Mg2Au2Al [No. 12] by r2SCAN -> N(E) within ~0.4 eV of EF 0.274 states/eV per atom